Calculated properties

Within PBEsol on r²SCAN+rVV10 geometries, a t-ZrO₂ (110) slab in vacuum (P42/nmc, 6 cation layers) (indexed on a 3.6 × 3.6 × 5.2 Å cell, with 1 × (O replaced by NH) on each face per 26 Å² cell) (remark: not checked against measurements) is found to have a bulk energy of the parent phase with respect to monoclinic P21/c bulk of 78.7 meV per cation.
Within PBEsol on r²SCAN+rVV10 geometries, a t-HfO₂ (110) slab in vacuum (P42/nmc, 6 cation layers) (indexed on a 3.6 × 3.6 × 5.2 Å cell, 2×1 cell, bare, held to its symmetry) (remark: not checked against measurements) is found to have a bulk energy of the parent phase with respect to monoclinic P21/c bulk of 134.8 meV per cation.